Computed values

At the r2SCAN ΔSCF on r2SCAN+rVV10 geometries level, a surface O atom (bonded to Si, and to C of the adsorbate; 2.2 Å below the adsorbate-free surface's top heavy atom) beside reacted MeCHO (inserted into a surface Si-O bond) on a-SiO2 functionalized with OH at 4.1 groups/nm² (surface concentration Γ = 0.69 nm⁻²) (remark: its lab check passed, but had no case like this; one small patch, and a learned potential made the glass; the surface is metastable, as it has a lower form; other products may be lower) shows an O 1s binding energy (referenced to the vacuum level of the adsorbate-free surface, calibrated to one measured line) of 538.16 eV, an O 1s CLS relative to the substrate component of -0.04 eV, an initial-state term of ΔEB(O 1s) relative to the substrate line of 0.04 eV and a final-state component of the O 1s CLS (referenced to the substrate line) of -0.08 eV.
According to PBE0-D3(BJ)/SMD//B3LYP-D4, the aqueous reaction HF + H13FSi9 (SMILES F[Si]12[SiH2][SiH]3[SiH2][SiH]([SiH2][SiH]1[SiH2]3)[SiH2]2) → H14F2Si9 (SMILES F[Si]1(F)[SiH2][SiH]2[SiH2][SiH]([SiH3])[SiH2][SiH]1[SiH2]2) (undissociated molecules at 1 mol/L in pure water, no explicit solvent) (remark: checked against only a few measurements; the continuum hydrates HF too weakly) has a free energy of reaction ΔGr (T = 25 °C) of -83.6 kJ mol⁻¹.
According to r²SCAN, an O atom (bonded to 2 In, 1 Ga and 1 Zn; 3.94 Å from the defect) at interstitial H (charge +1; as a hydroxyl; nearest metals Ga at 2.3 Å, Ga at 2.5 Å, Ga at 2.6 Å, In at 2.7 Å and In at 3.5 Å) in In-Ga-Zn oxide (amorphous, 2:2:1 metal atomic ratio) (remark: such values missed their lab check; a learned potential made the glass; includes a lasting rearrangement of the glass; the sign means little, as η is near 1) has a ¹⁷O quadrupolar coupling constant C_Q of 3.79 MHz and a ηQ of 0.97.
At the r2SCAN+rVV10//rev-vdW-DF2 level, SiH3 on Rh(211) (remark: the same calculation in rev-vdW-DF2 missed its lab check; a bond is so stretched that an adsorbate may be little more than its pieces; some starts fell apart, so it may be short-lived; the slab's lower magnetic state isn't used) shows a formation energy referenced to gas-phase SiH4 and H2 of -2.86 eV.
According to HSE06 on r2SCAN+rVV10 geometries, polar orthorhombic (Pca21) ZrO2 with Ba on 3.12% of the cation sites and compensating vacancies on 1.56% of the O sites ((001) film at 0% biaxial strain, one quasi-random Zr31BaO63 cell) (remark: not checked against measurements) has a calculated electronic band gap (counting any defect levels) of 5.3 eV.
At the PBEsol on r2SCAN+rVV10 geometries level, a shorted capacitor of polar (Pca21) ZrO2 (111) between Si-ended CoSi2(111) electrodes (6 cation planes thick, fluorite-type CoSi2 strained to fit the film, abrupt single-domain model, polarization counted from cubic fluorite) (remark: the same calculation in HSE06 missed its lab check) shows a φBn at the interface where P points from the electrode into the film of 1.12 eV, a Schottky barrier for electrons ΦBn (P toward the contact) of 1.22 eV, a hole Schottky barrier height with polarization pointing away from the interface of 2.73 eV and a p-type SBH (polarization into the interface) of 2.63 eV.
At the PBE0-D3(BJ)//ωB97X-D3(BJ) level, gaseous CH2CN (name: cyanomethyl radical) (remark: this method's mean absolute error is over its lab check's limit) shows an AEA of 1.45 eV.
At the r2SCAN with a full core hole level, an O atom (neighbours Ga at 1.88 Å (which has 4 O), Zn at 2.00 Å (4 O), Zn at 2.01 Å (4 O), Zn at 2.18 Å (4 O)) in In-Ga-Zn oxide (amorphous, 5:1:6 metal atomic ratio) (pristine structure from quench run 1, 1 eV line broadening, absolute energy scale set by the measured peak of ZnO) (remark: such values missed their lab check; a learned potential made the glass) shows an E_onset (O K-edge, σ = 0.25 Mb) of 532.63 eV, an intensity-weighted mean energy of the O K-edge absorption (528–548 eV) of 538.53 eV, an O K-edge XAS peak position (1st of 3 peaks) of 534.6 eV, an O K-edge XAS peak position (peak 2 of 3) of 537.0 eV and an energy of the 3rd of 3 absorption maxima at the oxygen K edge of 546.8 eV.
At the PBEsol ΔSCF on r2SCAN geometries level, an As–O defect pair (As_Si–O_i) in 4H-SiC (4H polytype, charge +1, on the Si site with 4 C at 1.88 to 1.89 Å and the C site with 4 Si at 1.88 to 1.90 Å, atom: As with 4 C at 1.89 to 1.93 Å, part of the defect) (remark: such values missed their lab check) shows an As 3d core-level shift with respect to As_Si in the +1 charge state of -0.14 eV.
At the r2SCAN+SOC level, epsilon-NiIn (space group P6/mmm) (remark: not checked against measurements) shows a ρλ along the a axis at constant λ of 33.4 ×10⁻¹⁶ Ω m², a c-axis ρ₀λ figure of merit in the constant-mean-free-path approximation of 6.09 ×10⁻¹⁶ Ω m² and a ρλ averaged over directions at constant λ of 13.4 ×10⁻¹⁶ Ω m².
According to DFT-LDA, wurtzite Al0.67Sc0.33N doped with O (12.5% of anion sites), charge-compensated by cation vacancies (4.17% of cation sites) (no applied stress, one SQS realization with cell contents Al30Sc16N42O6, uniformly poled (one domain)) (remark: not checked against measurements) has a C11 of 277 GPa, a C12 of 146 GPa, a C13 of 123 GPa, a C33 of 168 GPa and a C44 of 95 GPa.
According to HSE06//r2SCAN+rVV10, the reaction HBr(g) → HBr(surface, split or whole) on (-111) surface of monoclinic HfO2, bare at first, then loaded with 3.1 HBr per nm² (1.31 nm² supercell) (remark: not checked against measurements; a rebuilt layer, which a real surface needn't reach) has an average ΔE of reaction over the coverage range from zero to the present coverage of -1.71 eV and a mean reaction energy between 1.5 nm⁻² and this coverage of -1.53 eV.
According to ωB97M-V//PBE0-D3(BJ), the gas-phase reaction Mg(OH)2 → Mg(OH) + OH (remark: not checked against measurements) has a bond dissociation enthalpy, ΔH_298 of 455.7 kJ mol⁻¹, a reaction free energy at 298 K and 1 bar of 416 kJ mol⁻¹, a reaction free energy at 500 K and 1 bar of 389 kJ mol⁻¹ and a reaction free energy at 700 K and 1 bar of 362 kJ mol⁻¹.
According to r²SCAN, the Ge PKA in ordered Si0.5Ge0.5 (space group F-43m) (single 18.8 eV recoil along [0.17 -1 0.01] in a 144-atom cell at 0 K, 4-fold Si coordination, launched 48° from the vector to a bonded neighbour, initial line of flight passing 1.6 Å from the Si atom 4.3 Å ahead) (remark: not checked against measurements) has an E_stored (relaxed defect configuration) of 6.86 eV.
According to r2SCAN+rVV10//rev-vdW-DF2, the dissociation of adsorbed AlF2 into adsorbed AlF and F on Mo(110) (remark: the same calculation in rev-vdW-DF2 missed its lab check) has an activation energy (Ea) relative to the adsorbed reactant state of 0.53 eV.
At the ωB97M-V//ωB97X-D3(BJ) level, the gas-phase ion-pair formation e⁻ + Ag(CNMe) → Ag⁺ + CNMe⁻ (as loosely held pieces) + e⁻ (CNMe: methyl isocyanide) (remark: not checked against measurements) shows a thermochemical threshold Eth(0 K) of 7.74 eV.